Computed values

| formula | symmetry | case | theory | wavenumber of the lowest-lying optical phonon at the Brillouin zone centre (negative if imaginary) [cm^-1] |
|---|---|---|---|---|
| trigonal Zn$_{3}$Cd$_{3}$S$_{2}$Te$_{4}$ | P3m1 | +2.25% [1$\bar{1}$00]/[0001] shear strain | r2SCAN | 19.92 |